Computed values

| compound | symmetry | case | functional | 300 K Seebeck coefficient when doped to 1e+18 carriers per cubic centimeter [μV K⁻¹] | 300 K Seebeck coefficient when doped to 1e+19 carriers per cubic centimeter [μV K⁻¹] | 300 K Seebeck coefficient when doped to 1e+20 carriers per cubic centimeter [μV K⁻¹] | 300 K Seebeck coefficient when doped to 1e+21 carriers per cubic centimeter [μV K⁻¹] |
|---|---|---|---|---|---|---|---|
| InAlS3 | Cmc21 | holes | HSE06 + spin-orbit coupling | 660 | 462 | 268 | 94 |